Computed values

Formula, Space group, System, Theory, Remark, Result
"(La, P)-codoped t-Hf0.5Zr0.5O2 (P42/nmc) with dopants on 9.38% and 9.38% of cation sites, respectively", -, "stress-free, one quasi-random Hf13Zr13La3P3O64 cell", r2SCAN+rVV10, "the tetragonal cell is distorted, and is tetragonal only on average", mean Born charge of lanthanum 4.28 e; mean Born charge of hafnium 5.23 e; mean Born charge of zirconium 5.32 e; mean Born charge of phosphorus 4.09 e; mean Born charge of oxygen -2.54 e
amorphous 1:4:1 indium-gallium-zinc oxide, -, "O atom (bonded to 1 In and 2 Ga; 2.89 Å from the defect) at interstitial H (charge +1; as a hydroxyl; nearest metals Ga at 2.3 Å, Zn at 2.4 Å, Zn at 2.4 Å, Ga at 2.7 Å and Ga at 3.0 Å)", HSE06 on r2SCAN geometries, "such values missed their lab check; a learned potential made the glass; the sign means little, as η is near 1", ¹⁷O quadrupole coupling constant (C_Q) -4.67 MHz
hexagonal La2O3, -, "Sr–vacancy complex (Sr(La)–v(O)), charge 0, spin 1/2, on the O site with 6 La at a mean 2.73 Å, about Cs symmetry, nucleus: Sr with 6 O at 2.38 to 2.87 Å, part of the defect, 5.65 Å from the atom with the most spin", HSE06, -, f-orbital spin population in the atom's PAW sphere 0.001 electrons
AlAs, No. 216, "interstitial Zn at the Al core of the 30° Shockley partial, Burgers vector 1/6⟨112⟩, line along ⟨110⟩, glide plane (111), core structure: glide set, with its core atoms paired along the line, one defect per 16.1 Å of line", r2SCAN, this method missed its lab check in Si, "dislocation binding energy of the defect with charge 0, positive if attractive 0.94 eV"
bare (111)-oriented rhodium surface, -, "Si atom (in SiH; bonded to H, and to 3 Rh of the surface) of the adsorbed product of the step SiH2Cl* → SiH2* + Cl* (earlier: SiH2Cl2 dissociates at its bond to Cl), coverage 1.01 per nm²", r2SCAN+rVV10, the product may have lower forms, d(Si–H) 1.49 Å; shortest Si–Rh bond length to the surface 2.28 Å; longest adsorbate–surface Si–Rh bond 2.29 Å; height relative to the topmost heavy atom of the surface before adsorption 1.7 Å
[La(C2O4)(OH)(H2O)5] species in an aqueous medium, -, "distorted dodecahedral, singlet, ligand bound by 2 carboxyl O; ligand, in any protonation state: oxalate", B3LYP-D4/C-PCM with no outer waters, -, internuclear distance between the most positively charged H and the O bonded to it 0.970 Å; ZPE 403.1 kJ mol⁻¹; CN of La 8
OZn, No. 186, "wurtzite structure, in hydrostatic tension", r2SCAN, -, negative pressure −P at an average linear strain of 10.2% 22.9 GPa
amorphous indium-zinc oxide (1:3 In:Zn), -, "Zn atom (bonded to 4 O; 3.19 Å from the defect) at interstitial H (charge -1; as H on metal; nearest metals Zn at 1.6 Å, Zn at 1.7 Å, Zn at 2.8 Å, Zn at 3.1 Å and Zn at 3.2 Å)", LAK on r2SCAN geometries, such values missed their lab check; a learned potential made the glass; usually not the lowest form at this charge; includes a lasting rearrangement of the glass, ⁶⁷Zn quadrupolar coupling constant C_Q 11.9 MHz
wurtzite GaN, P63mc, "Ca on Ga's site, charge 0, spin 1/2, about Cs symmetry, nucleus: Ga with 4 N at 1.93 to 1.95 Å, 4.67 Å from the atom with the most spin, mean of 2 alike", r2SCAN on HSE06 geometries, the isotropic part lacks core polarization; in a test radical the isotropic part was over 25% off the all-electron value, "Fermi contact term for ⁶⁹Ga -13.2 MHz; b(⁶⁹Ga) (axial hf term, A∥ = a + 2b) 3.05 MHz"
amorphous 3:1:1 indium-gallium-zinc oxide, -, "In atom (bonded to 6 O; to 5 O without the defect; 3.62 Å from the defect) at interstitial H (charge -1; as a hydroxyl; nearest metals Zn at 2.5 Å, In at 2.6 Å, In at 2.6 Å, Ga at 2.6 Å and In at 2.9 Å)", HSE06 on r2SCAN geometries, "such values missed their lab check, which had only other elements; a learned potential made the glass; metals trap two of the electrons, and in HSE06 such forms are almost never as stable as charge +1; includes a lasting rearrangement of the glass", indium-115 quadrupolar coupling C_Q 275 MHz
ordered Sc0.125Al0.875N, No. 8, "K replacing Sc (K(Sc)), an ordered alloy", DD-RSH-CAM, -, "shortest K–N separation, defect charge +2 2.31 Å; potassium displacement from the lattice site in the +2 charge state 0.04 Å; shortest K–N separation, defect charge +1 2.30 Å; potassium displacement from the lattice site in the +1 charge state 0.06 Å; shortest K–N separation, defect charge 0 2.27 Å; potassium displacement from the lattice site in the 0 charge state 0.19 Å"
3C-CSi, No. 216, "Al–B complex (Al(Si)–B(C)), 3C polytype, charge -1, spin 1/2, about C3v symmetry, nucleus: Si with 4 C at 1.86 to 1.90 Å, 4.89 Å from the atom with the most spin, mean of 3 alike", DD-PBE0 on HSE06 geometries, the isotropic part lacks core polarization, isotropic HFCC of ²⁹Si -6.40 MHz; anisotropic part b of the silicon-29 hyperfine interaction (where A∥ = a + 2b) -1.40 MHz
monoclinic HfO2, P21/c, "vacancy of Hf next to a vacancy of O, on the O site with 3 Hf neighbours at a mean 2.08 Å, net spin 1 μB at charge +1 and 0 μB at charge 0", DD-r2SCAN, the host also self-traps holes; such values missed their lab check, vertical emission energy for radiative hole capture at charge state 0 0.23 eV; E_abs for hole photoemission to the valence band from q = +1 (vertical) 3.53 eV
zinc-blende AsGa, No. 216, "As–vacancy complex (As(Ga)–v(Ga)), net spin 2 μB at charge +1 and 1 μB at charge 0", r2SCAN, the same atoms are lower as another defect; the spin is unsure; depends on the cell's size; this method missed its lab check, (+1/0) level relative to the valence band maximum 0.01 eV; (+1/0) level's depth below the conduction band minimum 0.95 eV
"monolayer ZrSSe on monolayer GaSe, S-Zr-Se from the bottom, in AbbA BaC stacking", -, "sites lettered from the bottom, anions in capitals, strained to a common lattice", r2SCAN+rVV10, not checked against measurements, VBM relative to the vacuum level above (at 0.18 of the way from Γ to K) -6.100 eV; proportion of the valence-band-edge state localised in layer 1 from the bottom 89 %; proportion of the valence-band-edge state localised in layer 2 from the bottom 11 %; M-valley conduction band edge Ec relative to the vacuum level on the upper side -5.211 eV; CBM weight on layer 1 from the bottom 1 %; CBM weight on layer 2 from the bottom 99 %
diamond cubic Si, Fd-3m, "S on Si's site next to Sn on Si's site, charge +1, spin 1/2, about C3v symmetry", r2SCAN on HSE06 geometries, probably depends on the cell's size, net spin magnetization summed over all S sites 0.04 electrons; net spin magnetization summed over all Si sites 0.90 electrons; net spin magnetization summed over all Sn sites 0.06 electrons
amorphous indium-zinc oxide (2:1 In:Zn), -, "In atom (bonded to 6 O at 2.12 to 2.25 Å), defect-free, quenched sample 8", r2SCAN, "such values missed their lab check, which had only other elements; a learned potential made the glass", indium-115 quadrupolar coupling C_Q 120 MHz; quadrupolar asymmetry 0.79
silicon dangling bond (three carbon neighbors) with added sulfur near the interface between SiO2 and the polar faces of 4H-SiC, -, "0.8 Å into the 4H-SiC from interface 1, the Si face, (0001), of 4H-SiC against SiO2", r2SCAN, "one site in one model; the site was built around H, so may be tight; a lower structure may be missing; the passivant also bonds to other atoms; not checked against measurements", "S binding energy at fixed charge state q = -1 (free-atom reference, positive = bound) 4.43 eV; energy cost of removing the bound S as a free atom with EF at mid-gap of 4H-SiC 3.07 eV; binding energy relative to an isolated S atom with the Fermi level at the conduction band minimum of 4H-SiC (positive = bound) 4.37 eV"
W(110) bearing 0.9 terrace F per nm², -, "etch step *WOF2 + *F → WOF3(g) (the W is an adatom, and takes F from the terrace), 1.13 nm² cell", RPBE//r2SCAN+rVV10, not checked against measurements; the saddle may be that of another motion, Ea 0.53 eV; reverse barrier height referenced to the adsorbed products 0.36 eV
reaction RuCl4* + Si* → RuCl3* + SiCl* on Ru/Si-terminated CsCl-type RuSi(110) precovered with 14.4 Si per nm², -, 0.97 nm² cell, rev-vdW-DF2, "this method missed its lab check on clean surfaces' barriers; the surface itself rearranges; an adsorbed state may be short-lived; only an estimate, as no saddle converged", "ETS − EIS, with the reactants adsorbed separately as the initial state 2.95 eV"
amorphous In-Ga-Zn oxide (In:Ga:Zn = 1:1:4), -, "O atom (bonded to 2 Ga and 1 Zn; 2.82 Å from the defect) at an O vacancy holding two H (charge 0; as two H on metals; the missing O was bonded to 1 In, 1 Ga and 2 Zn; nearest metals Ga at 1.8 Å, Zn at 2.1 Å, In at 2.4 Å, Zn at 2.6 Å and Ga at 3.3 Å)", HSE06 on r2SCAN geometries, such values missed their lab check; a learned potential made the glass, ¹⁷O quadrupole coupling constant (C_Q) 4.36 MHz
OH-terminated α-cristobalite SiO2(101) with 4.9 single Si-OH groups per nm², -, "band of the wag of CH2 bonded to two C (mixed with the twist of CH2 bonded to two C; 4 modes per cell) at the reacting site after the step O-H* + Ir(EtCp)(cod) → O-Ir(cod)* + EtCpH (cod = 1,5-cyclooctadiene), 1.6 nm² cell", r2SCAN+rVV10, such values missed their lab check in r2SCAN+rVV10; the product may have lower forms, intensity-weighted ⟨ν̃_harm⟩ 1339 cm-1
baddeleyite (O2Zr), -, "Al–Si complex (Al(Zr)–Si(Zr)), charge 0, spin 1/2, about C1 symmetry, nucleus: Al with 6 O at 1.87 to 2.02 Å, part of the defect, 4.98 Å from the atom with the most spin", HSE06, "a lower, rearranged state exists; the isotropic part lacks core polarization", isotropic ²⁷Al HFCC 0.04 MHz; ²⁷Al anisotropic hyperfine constant b (A∥ = a + 2b) 0.31 MHz
fourth transition state in the aqueous cleavage of the Si-Si bond of SiF3-SiH2PH2 (a cluster model of phosphorus-doped silicon) by HF2⁻, -, "3 further explicit waters, etchant at 1 mol/L, associative path; at this point: 2 H transfers", ωB97M-V/SMD//B3LYP-D4, -, IAO partial charge of the central Si 2.10 e; leaving Si atom charge (IAO) -0.14 e